First-principles data

With r2SCAN+D3(BJ), we obtain for C$_{14}$H$_{10}$N$_4$O$_4$ [P$\bar{1}$] (-0.8% strain applied along the [100] axis) a longest distance from C to its first shell of neighbours of 1.425 Å.
With r2SCAN+D3(BJ), we obtain for C$_4$H$_6$N$_2$O$_4$ [P$\bar{1}$] (at p = 2 GPa) a longest distance from C to its first shell of neighbours of 1.529 Å and a change in volume of -8.379 %.
With HSE06+D3, we obtain for C22H14N2 [P21/c] (at 2 GPa) a longest distance from C to its first shell of neighbours of 1.442 Å and a change in volume of -9.657 %.
Calculations on C2H6Br5SeTa [Cmc21] (at 1 GPa) with r2SCAN+D3(BJ) yield a longest distance from C to its first shell of neighbours of 1.087 Å and a change in volume of -7.212 %.
With r2SCAN, we obtain for Ga$_2$AlMn$_3$Sc$_6$C$_3$ [C2/m] (-1.6% strain applied along the [100] axis) a longest distance from C to its first shell of neighbours of 1.840 Å and a mean transverse strain of 0.465 %.
Calculations on C$_{19}$Cr$_2$Fe$_3$O$_{19}$Sb$_2$ [P$\bar{1}$] (-1% strain applied along the [010] axis) with r2SCAN+rVV10 yield a longest distance from C to its first shell of neighbours of 1.150 Å and a mean transverse strain of 0.122 %.
With rVV10, we obtain for C7H13ClN2O5 [P21/c] (+3.6% shear strain between [001] and [010]) (remark: doubtful: the cell may not be fully relaxed) a longest distance from C to its first shell of neighbours of 1.160 Å.
With HSE06+D3, we obtain for C4H6Cl10Ge4 [P-1] (+1% uniaxial strain along [010]) a longest distance from C to its first shell of neighbours of 1.097 Å and a mean transverse strain of -0.625 %.